Simulation summary

At the HISS level, defect complex of an oxygen vacancy and an added hydrogen atom near the a-HfO$_{2}$/a-In$_{2}$O$_{3}$ heterointerface (d$_{int}$ = 6.5 Å (in a-In$_{2}$O$_{3}$, from interface #1)) (remark: one site in one model; not checked against measurements) shows a binding energy E$_{b}$ referenced to an isolated H atom, positive for a bound state, with the defect charge unchanged at +1 of 3.07 eV.

At the hybrid DFT (HSE06) level, the W_In-H complex near the amorphous Al$_{2}$O$_{3}$/bixbyite In$_{2}$O$_{3}$(001) interface (0.9 Å past interface 1 into the bixbyite In$_{2}$O$_{3}$) (remark: one site in one model; the passivant doesn't stay bonded at the defect; its depth differs with its charge; not checked against measurements) shows a binding energy E$_{b}$ referenced to an isolated H atom, positive for a bound state, with the defect charge unchanged at +3 of 2.82 eV, a binding energy E$_{b}$ referenced to an isolated H atom, positive for a bound state, with the defect charge unchanged at +2 of 1.36 eV, a binding energy relative to an isolated H atom (positive when bound) with the Fermi level at the valence band maximum of bixbyite In$_{2}$O$_{3}$ of 5.24 eV, a hydrogen binding energy referenced to the isolated atom (Fermi energy at the center of the bixbyite In$_{2}$O$_{3}$ bandgap, positive if favorable) of 3.94 eV and a H binding energy E$_{b}$ (free-atom reference, positive if bound, E$_{F}$ at the bixbyite In$_{2}$O$_{3}$ CBM) of 2.73 eV.